Calculations on the (110) facet of chalcopyrite CdGeAs2 (8.4-Å-thick slab) with PBEsol+D3(BJ) yield a theoretical band gap of 0.63 eV. Experiment gives bulk CdGeAs2 (I-42d) a band gap of 0.54 eV (298 K). Calculations on the (110) facet of Ir (8.2-Å-thick slab) with GGA-PBEsol yield a theoretical band gap of 0.00 eV. In experiments on bulk Ir (fcc, Fm-3m), the band gap is 0 eV (a metal, no gap). With GGA-PBE, we obtain for CoIr (space group R-3m) (remark: not the ground state) a theoretical band gap of 0.00 eV. Calculations on the (11-20) facet of ordered Cd0.5Zn0.5S (space group R3m) (7.9-Å-thick slab) with GLLB-SC yield a theoretical band gap of 3.64 eV. Calculations on SnIn3 (space group Fm-3m) with GGA-PBE yield a theoretical band gap of 0.00 eV. Experimentally, SnIn3 (I4/mmm) has a band gap of 0 eV (a metal, no gap). Calculations on the (100) facet of CdKSb (space group P4/nmm) (11.9-Å-thick slab) with DFT-LDA (remark: doubtful: the gap is so narrow that the bands may be crossed or inverted) yield a theoretical band gap of 0.07 eV. With HSE, we obtain for a 2D form of Bi2Te2Se (space group R-3m) (3L) a theoretical band gap of 0.67 eV. Experiment gives Bi2Te2Se (R-3m) a band gap of 0.3 eV (n-type). Calculations on a (11-20) film of ZnSe (about 8 Å thick, with S for the outermost Se) with HSE yield a theoretical band gap of 3.22 eV. With revPBE, we obtain for the (11-20) surface of Li4NCl (space group R-3m) (5.4 Å film) a theoretical band gap of 1.67 eV. With DFT-LDA, we obtain for NbTaAl2O8 (space group P2) a theoretical band gap of 3.31 eV. With DFT-LDA, we obtain for the (110) facet of MgCO3 (space group Pnma) (4.7-Å-thick slab) a theoretical band gap of 3.94 eV. With HSE06@PBE, we obtain for the (001) surface of Ge2Si3 (space group C2/m) (16.1 Å film, hydrogen-capped) a theoretical band gap of 1.50 eV. With r2SCANh, we obtain for In3AlO6 (space group R3) a theoretical band gap of 2.98 eV. Calculations on As2SSeCl2 (space group P21/m) with HSE06@PBE yield a theoretical band gap of 1.96 eV. With r2SCAN+rVV10, we obtain for a 2D form of ordered MoS0.75Te1.25 (space group Pm) (1-layer) a theoretical band gap of 0.00 eV. With HSE06+D3(BJ), we obtain for the (100) facet of MgCaH4 (space group P21/m) (17.3-Å-thick slab) a theoretical band gap of 3.58 eV.